Computed values

Experiment gives unstrained InN (zincblende, F-43m) a band gap of 0.61 eV (direct). When cubic indium nitride (biaxial ε∥ = -2.4%, (001) plane) is calculated with PBE0, the calculated band gap is 1.03 eV.
When TiNb₃C₂N₂ in P3m1 (biaxial ε∥ = +1%, (0001) plane) is calculated with rSCAN, the calculated band gap is 0.00 eV.
We ran PBE on Pb₂HfGeN₄ in Cm (ε = +3% along [100], all other strain components zero) and found that its calculated band gap is 1.85 eV.
We ran WC on Zr₂N₂O in P2₁/m (P1̄ starting geometry) and found that its calculated band gap is 0.97 eV.
When Na₂TaNbO₆ in R3 is calculated with HSE06@PBE, the calculated band gap is 4.56 eV.
When Co₃NiSi₈ in Cmmm (pressurized to 4 GPa) is calculated with rSCAN, the calculated band gap is 0.00 eV.
We ran LDA on Si₂CGe in P3m1 (biaxial ε∥ = +0.5%, (0001) plane) and found that its calculated band gap is 0.00 eV.
When MnFeNi₂ in Pmmm (biaxial ε∥ = +1%, (100) plane) is calculated with RPBE, the calculated band gap is 0.00 eV.
When MgRh₆P₄ in P6̄m2 (ε_biax = +2% in the (0001) plane, all other strains zero) is calculated with PBEsol, the calculated band gap is 0.00 eV.
We ran rev-vdW-DF2 on SrMg₂Sb₂ in P3̄m1 and found that its calculated band gap is 1.05 eV.
In experiments on Ga0.5In0.5Sb (alloy, F-43m) at ambient pressure, the band gap is 0.34 eV. When CuPt-ordered InGaSb₂ in R3m (pressurized to 2 GPa) is calculated with B3LYP, the calculated band gap is 0.55 eV.
When AlTaC₂ in P6₃mc is calculated with PBEsol, the calculated band gap is 0.66 eV.